When gaseous RhBr(CO)3 (name: bromotricarbonylrhodium) is calculated with ωB97X-D3(BJ), the Rh–Br interatomic distance is 2.442 Å, the smallest rhodium–carbon internuclear separation (central atom to ligand) is 1.871 Å, the longest center-to-ligand Rh–C distance is 1.946 Å, the minimum Br-Rh-C angle is 86 °, the maximum Br-Rh-C angle is 180 ° and the smallest carbon–rhodium–carbon angle is 94 °.